Simulation summary

Crystal, Space group, Method, Result, measured
Co4AlSi3, Im-3m, DFT-r2SCAN, G-modulus 119 GPa; Young's modulus 306 GPa, -
K6MgO4, P6_3mc, DFT-HSE06, calculated band gap 3.15 eV, -
Sb8Te3, R-3m, r2SCAN+D4, G-modulus 12 GPa; Young's modulus 32 GPa, -
Li8PbCd4Sn3Te16, Pm, r2SCAN+rVV10, mean atomic volume 32.7 Å³ per atom, -
FrCdAs, P4/nmm, r2SCAN+rVV10, compression modulus 25 GPa, -
BaCa3La6Sc4Mg6Ge10H6, P4mm, DFT-r2SCAN, net magnetization 0.00 Bohr magnetons per atom, -
potassium fluoride, P6_3/mmc, r2SCAN+rVV10, mass density 2.62 g cm⁻³; decomposition energy (negative if stable) 20 meV/atom; cohesive energy of the solid 3.85 eV/atom, "KF (Fm-3m): cohesive energy = 731 kJ/mol (heats of formation); KF (NaCl type, Fm-3m): density = 2.48 g/cm³ (293 K)"
CuHgBe2InTe5, P2_1, DFT-HSE06, calculated band gap 1.62 eV, -
MgNi2Ge2, P-3m1, DFT-HSE06, net magnetization 0.00 Bohr magnetons per atom, -
Ti4C3Se, R-3m, DFT-r2SCAN, compression modulus 204 GPa, -
FeIn2CrO6, R3, DFT-HSE06, calculated band gap 3.23 eV, -
Ag3MgAlSiO6, P-6c2, DFT-HSE06, calculated direct band gap 2.59 eV, -
NaCa3CoO6, C2/c, DFT-HSE06, calculated direct band gap 1.99 eV, -
Sc2HfCO2(10-10) slab, P6_3/mmc, DFT (LDA), surface energy per unit area 1.89 J m⁻², -
KSn2Ge3, Amm2, DFT-r2SCAN, mean atomic volume 28.5 Å³ per atom, -
Tl4Sr8PdNb10WO40, P4/m, r2SCANh, net magnetization 0.00 Bohr magnetons per atom, -